Simulation summary

When Be2GaPN4 [Pc] is calculated with HSE06 with spin-orbit coupling where it matters, over all directions, the electron effective mass m* is 0.65 m₀.
We ran r2SCAN on Ge2O4Sn [No. 55] and found that its net spin moment is 0.00 μ_B/atom.
We ran HSE06 on Ba2Cl7Sc [No. 84] and found that its calculated E_g^dir is 5.47 eV.
We ran HSEsol on Al5Cd6Cu6GeS18 [No. 6] and found that its net spin moment is 0.00 μ_B/atom.
When Mg15O14 [No. 123] is calculated with r2SCAN, the cell volume per atom is 10.5 Å3/atom.
We ran LDA on Zr6Pd16Al7 [Fm-3m] and found that its bulk elastic modulus is 183 GPa.
When the (11-26) surface of CaY7Ag2Si6As4 [R3m] is calculated with r2SCAN, the surface formation energy is 1.20 J m-2.
When TbS2 [P21/c] is calculated with HSE06, the cell volume per atom is 20.2 Å3/atom.
When N4NbTa3 [No. 189] is calculated with r2SCAN, the shear elastic modulus is 195 GPa and the modulus of elasticity is 487 GPa.
When LiN4Si6 [No. 9] is calculated with r2SCAN, the cell volume per atom is 13.1 Å3/atom.
When Hg2Mg3Se5 [No. 119] is calculated with r2SCAN+rVV10, the density is 5.31 g cm⁻³, the energy above the convex hull of competing phases is 32 meV per atom and the cohesion energy is 3.00 eV atom⁻¹.
When AcC2Ni [No. 129] is calculated with r2SCAN, the cell volume per atom is 14.5 Å3/atom.